DFT results

| Crystal | Symmetry | Case | expt. | Theory | Remark | Calculated band-gap energy [eV] |
|---|---|---|---|---|---|---|
| FeRuCu2O8 | I-4 | - | - | r2SCAN meta-GGA | - | 0.00 |
| tetragonal Cu<sub>2</sub>MnHfS<sub>4</sub> | I-42m, tetragonal | - | - | vdW-DF-C09 | - | 1.24 |
| tetragonal Li<sub>2</sub>EuGeS<sub>4</sub> | I-42m, tetragonal | under biaxial strain of +1.5% in the (100) plane, other dimensions fixed | unstrained Li2EuGeS4 (tetragonal, I-42m): band gap 2.54 eV | DFT (PBEsol) | - | 0.00 |
| trigonal CsKTeF<sub>6</sub> | P312, trigonal | shear strain of +1.2% between the [0001] and [11-20] directions | - | HSE06 hybrid DFT | - | 5.37 |
| HfSn<sub>2</sub>S<sub>6</sub> | - | ultrathin sheet | - | SCAN | - | 1.38 |
| KBiSn2O6 | R3 | on the lattice of KBiTi2O6 | - | PBEsol+U | - | 2.47 |
| Heusler TiNi<sub>2</sub>Al | - | biaxial ε<sub>∥</sub> = -0.8%, (001) plane | unstrained TiNi2Al (Heusler, Fm-3m): band gap 0 eV (a metal, no gap) | r2SCAN meta-GGA | - | 0.00 |
| trigonal As<sub>2</sub>PTe<sub>3</sub> | P-3m1, trigonal | - | - | rev-vdW-DF2 | - | 0.00 |
| tetragonal Au<sub>7</sub>Ni | I4/mmm, tetragonal | - | - | HSE06 hybrid DFT | - | 0.00 |
| monoclinic Y<sub>2</sub>S<sub>3</sub> | P2<sub>1</sub>/m, monoclinic | lattice parameters set to Bi<sub>2</sub>S<sub>3</sub> values | unstrained Y2S3 (monoclinic, P21/m): band gap 2.58 eV | DD-r2SCANH | - | 3.44 |
| orthorhombic Zr<sub>3</sub>C<sub>2</sub>N | Immm, orthorhombic | lattice parameters set to Ti<sub>3</sub>C<sub>2</sub>N values | - | OFR2 | - | 0.00 |
| tetragonal IrPd<sub>2</sub> | I4/mmm, tetragonal | - | - | vdW-DF | - | 0.00 |
| orthorhombic Rb<sub>2</sub>PbS<sub>2</sub> | Ibam, orthorhombic | - | - | HSE12 | - | 2.34 |
| Ga4BPAs4 | Imm2 | - | - | GW (G₀W₀@r2SCAN) | - | 0.93 |
| MnFe2Ni5 | Cmmm | - | - | SCAN | - | 0.00 |
| monoclinic C<sub>8</sub>H<sub>8</sub>Br<sub>4</sub> | P2<sub>1</sub>/c, monoclinic | under an applied pressure of 1.5 GPa | - | HSE06+D3(BJ) | - | 4.48 |
| rhombohedral NaIBr<sub>2</sub> | R-3m, rhombohedral | - | - | HSE06 hybrid DFT | - | 2.35 |
| CrP2Se6 | R3 | -3% biaxial strain in the (0001) plane | - | r2SCAN+rVV10 | - | 0.00 |
| Cu2CdGeSe2Te2 | Fmm2 | -1.6% uniaxial strain along [100] | - | HSE06 hybrid DFT | doubtful | 0.59 |
| monoclinic SnMoS<sub>4</sub> | Cm, monoclinic | - | - | vdW-DF-cx | - | 0.00 |
| orthorhombic HfTi<sub>2</sub>VO<sub>8</sub> | C222, orthorhombic | biaxial ε<sub>∥</sub> = +0.8%, (100) plane | - | HSE06 hybrid DFT | - | 2.50 |
| triclinic C<sub>16</sub>H<sub>48</sub>Ge<sub>4</sub>Al<sub>2</sub>P<sub>2</sub> | P-1, triclinic | - | - | evGW0@r2SCAN | - | 6.55 |
| zinc-blende CdSe | - | biaxial ε<sub>∥</sub> = +2.4%, (110) plane | unstrained CdSe (zincblende, F-43m): band gap 1.7 eV (300 K) | GW (G₀W₀@HSE06) | - | 1.62 |
| tetragonal Ta<sub>5</sub>Nb<sub>4</sub> | I4/mmm, tetragonal | under uniaxial strain of +3% in the [001] direction | - | r2SCAN meta-GGA | - | 0.00 |